Computed values

Crystal & Space group & Theory & Result \\
\hline
C18H18AuN6NaO2S6 & P-1 & r2SCAN+rVV10 & hole eff. mass (2° from [011]) 0.55 m0; hole eff. mass (11° from [111̄]) 19 m0; hole eff. mass (25° from [101]) 21 m0 \\
HfMoP & P6̄2m, #189 & DFT (r2SCAN) & dip position in the reflection spectrum 420 nm; reflectivity at the dip 48 % \\
Sc₄Ru₂RhIn & R3̄m, #166 & DFT (r2SCAN) & density of states at the Fermi level 0.61 per eV per atom \\
PaNpZr₂N₄ & P2/m, #10 & hybrid DFT (HSE06) & calculated band gap 0.00 eV \\
Ti₂Ru₃Ga & P4/mmm, #123 & DFT (r2SCAN) & Fermi-level DOS projected onto Ti 3d orbitals (per eV per Ti atom) 0.40; Fermi-level DOS projected onto Ru 4d orbitals (per eV per Ru atom) 0.30; Fermi-level DOS projected onto Ga 4s orbitals (per eV per Ga atom) 0.020; Fermi-level DOS projected onto Ga 4p orbitals (per eV per Ga atom) 0.24 \\
Sr₃In₂Ge & Cmcm, #63 & DFT (r2SCAN) & ε_2 at 3 eV excluding the intraband (Drude) term 10; ε_2 at 5 eV excluding the intraband (Drude) term 4.4 \\
SrScPt2Ga2 & P-3m1 & DFT (r2SCAN) & rigidity modulus 31.0 GPa; Young's modulus E 83.3 GPa; Poisson coefficient 0.34; density 8.88 g/cm^3; bulk modulus B 81.9 GPa; universal anisotropy factor A_U 0.68 \\
Er3Ag3Ga8 & Immm & DFT (r2SCAN) & smallest gallium–gallium separation d_min 2.47 Å; minimum Ag–Ga interatomic distance 2.62 Å; minimum Er–Ga interatomic distance 3.05 Å \\
ZnSnTeO₆ & P3̄1c, #163 & hybrid DFT (HSE06) & calculated smallest direct gap 3.48 eV; calculated band gap with SOC 3.33 eV; calculated minimum vertical band gap in the presence of SOC 3.49 eV \\
Mg₂CuZn₂ & Pmmn, #59 & DFT (r2SCAN) & minimum Cu–Zn interatomic distance 2.50 Å; minimum Mg–Cu interatomic distance 2.67 Å; minimum Mg–Zn interatomic distance 2.75 Å \\
PdGe & P63/mmc & DFT (r2SCAN) & average QTAIM charge of Pd -0.39 e; average QTAIM charge of Ge 0.39 e \\
RbSr₂PuO₅ & Immm, #71 & DFT (r2SCAN) & minimum Pu–O interatomic distance 2.12 Å; minimum Sr–O interatomic distance 2.42 Å; minimum Rb–O interatomic distance 3.17 Å \\
Mn₂Ga & I4/mmm, #139 & DFT (r2SCAN) & density of states at the Fermi level 0.82 per eV per atom \\
Mg₂PdPt & Cmmm, #65 & DFT (r2SCAN) & volume-specific absorption cross-section σ_abs/V of a small sphere in H₂O (400–700 nm) 21 μm²/μm³; volume-specific absorption cross-section σ_abs/V of a small sphere in H₂O (700–1350 nm) 4.1 μm²/μm³ \\
Ba5(AsO4)2(SO4)S & Pm & DFT (r2SCAN) & mean Ba Bader volume 24.7 Å³; mean As Bader volume 8.0 Å³; mean S Bader volume 17.7 Å³; mean O Bader volume 16.6 Å³ \\
Pd₂AgSb₂ & C2/m, #12 & DFT (r2SCAN) & mean atomic volume 20.4 Å^3/atom \\